First-principles data

Crystal  Symmetry  Case  Theory  Remark  Result
β-silicon nitride  P63/m  Ge_{Si}–Vac_{N} complex, charge +3, on the N site with 3 Si at 1.73 Å, atom: Ge with 3 N at 1.75 to 1.76 Å, part of the defect  r²SCAN  -  Bader charge of Ge (ground state) 2.02 e
monoclinic zirconia  P21/c  Ge_{Zr}–Mg_{Zr} complex, charge -2, atom: Ge with 6 O at 1.83 to 2.18 Å, part of the defect  r²SCAN  -  Bader charge of Ge (ground state) 2.47 e
an extra Ge atom in amorphous Ta2O5  -  charge +4, mean over cells' lowest sites  r²SCAN  a learned potential made the glass  Bader charge of Ge 2.53 e; net spin moment 0.0 μB
A-lanthanum oxide  -  Ge_{La}–Vac_{La} complex, charge -2, atom: Ge with 4 O at 1.76 to 1.80 Å, part of the defect  r²SCAN  -  Bader charge of Ge (ground state) 2.36 e